[r2SCAN] CrMo₄ (I4/m): average spin moment per Cr atom including induced moments = 0.82 μ_B
[HSE06] CdSi₀.₆₂₅Ge₀.₃₇₅P₂ (I4̄2d), random-alloy phase: calculated band gap bowing parameter = 0.07 eV
[r2SCAN] LaMg8Ag4 (I4/mmm): interstitial electron count per f.u. = 0.30
[r²SCAN+SOC] Ti₂ZrTe₄ (C2/m): magnetocrystalline anisotropy energy per unit volume = 0.016 MJ/m³, anisotropy energy E_ani = 0.0091 meV per magnetic atom
[r2SCAN] Sr5Ag2In (I4/mcm): In-site V_zz = 0.91 ×10²¹ V/m², EFG asymmetry parameter η at the In site = 0.00, In NQCC (absolute value) = 17.0 MHz, In NQR frequency ν_NQR (highest line) = 2.83 MHz
[r²SCAN with HSE06 band edges] HfZr3O8 (I-42m), Nb on Zr's site, site 4d at 0 0.5 0.25: E(+1/0) - E_VBM = 4.25 eV, E_CBM - E(+1/0) = 1.58 eV, E_CBM - E(0/−1) = 1.17 eV
[r²SCAN+SOC] manganese aluminum germanide (Pnma): Mn orbital magnetic moment (spin quantization axis along a) = 0.019 μ_B, Mn orbital moment for magnetization along the b axis = 0.017 μ_B
[r²SCAN+rVV10] trigonal IrGe₄ (0001) deposited on rhombohedral MoS₂ (0001) (remark: this method failed a lab check: work of separation): ideal work of separation = 0.46 J/m²
[r2SCAN] In₂Ir₄CaGe₄ (I4̄2m): Ir-site V_zz = -15.8 ×10²¹ V/m², EFG asymmetry parameter η at the Ir site = 0.39
[r²SCAN with HSE06 band edges] Al₂BaSb₂O₇ (R32), lanthanum at the barium position, at the chemical potential limit most favorable to the defect (remark: further charges may be stable): energy of formation for net charge +1 with the electron chemical potential at the VBM = -0.72 eV, energy of formation for net charge -1 with the electron chemical potential at the VBM = 6.50 eV
[r2SCAN] VIrO₅ (C2/c): Ir-site V_zz = 16.8 ×10²¹ V/m², EFG asymmetry parameter η at the Ir site = 0.62, Ir NQCC (absolute value) = 331 MHz, Ir NQR frequency ν_NQR (highest line) = 176 MHz
[r²SCAN with HSE06 band edges] ScYO₂Se (P2₁/m), selenium-on-oxygen antisite defect, 2e site at (0.97, 0.25, 0.1), most favorable growth conditions for the defect: energy of formation for net charge +2 with the electron chemical potential at the VBM = -0.20 eV
[r2SCAN] IrNi₁₄Fe (Amm2), 193Ir Mössbauer resonance: Ir quadrupole splitting = 0.65 mm/s, Ir-site V_zz = 3.83 ×10²¹ V/m², EFG asymmetry parameter η at the Ir site = 0.82
[r²SCAN+SOC] FeMnTaTi (P4mm): tantalum orbital moment m_orb for S ∥ c = -0.010 μ_B, manganese orbital moment m_orb for S ∥ c = -0.001 μ_B, iron orbital moment m_orb for S ∥ c = 0.014 μ_B, m_orb(Ti) for M ∥ [110] = -0.008 μ_B, m_orb(Ta) for M ∥ [110] = -0.008 μ_B
[HSE06] amorphous hafnium-silicon-oxygen (16.7 at.% Hf, 16.7 at.% Si and 66.7 at.% O), chromium at the hafnium position, mean across sites (remark: this method missed its lab check; a learned potential made the glass; only 1 of 6 sites gave a value): vertical transition level (+1 → +2) relative to the valence band maximum = -0.63 eV, vertical charge transition level below the CBM, charge +1 to +2 = 6.67 eV
[r2SCAN] Ba6Pt2AgAu (R3), 197Au Mössbauer spectrum: Au quadrupole splitting = -0.38 mm/s, Au-site V_zz = -3.56 ×10²¹ V/m², EFG asymmetry parameter η at the Au site = 0.00